Calculated properties

TASK on r²SCAN geometries run on tellurium-doped GaSb (F-43m) with a dopant concentration of 2.7×10²⁰ atoms/cm³ (1.56% of the antimony replaced), neutral dopants in a periodic supercell, lattice constants fixed at the undoped r2SCAN+rVV10 values, without SOC (remark: not checked against measurements) finished: impurity potential seen by electrons 0.18 eV from E_C at a crystal momentum transfer of 0.89 Å⁻¹ (rms matrix element × V_cell) = 97 eV Å³
r2SCAN run on germanium-doped Zn2SnO4 (P4122) with Ge substituting on 6.25% of Sn sites (7.7×10²⁰ cm⁻³), periodic dopants in charge state q = 0, undoped lattice parameters from r2SCAN, w/o SOC (remark: not checked against measurements) finished: impurity potential seen by electrons 1.11 eV from E_C at a crystal momentum transfer of 0.63 Å⁻¹ (rms matrix element × V_cell) = 11 eV Å³
HSE06 on r²SCAN geometries run on BAs (F-43m) with Si on 3.12% of the B sites (1.1×10²¹ cm⁻³), periodic array of neutral dopants, at the undoped r2SCAN lattice, no spin-orbit coupling (remark: not checked against measurements) finished: impurity potential seen by electrons 0.01 eV from E_C at a crystal momentum transfer of 0.66 Å⁻¹ (rms matrix element × V_cell) = 18 eV Å³
TASK on r²SCAN geometries run on α-phase Ga2O3 (R-3c) where Cl occupies 1.04% of the O sites, dopant density 6.5 × 10²⁰ cm⁻³, periodic dopants in charge state q = 0, undoped lattice parameters from r2SCAN, w/o SOC (remark: not checked against measurements) finished: impurity potential seen by electrons 1.04 eV from E_C at a crystal momentum transfer of 0.59 Å⁻¹ (rms matrix element × V_cell) = 31 eV Å³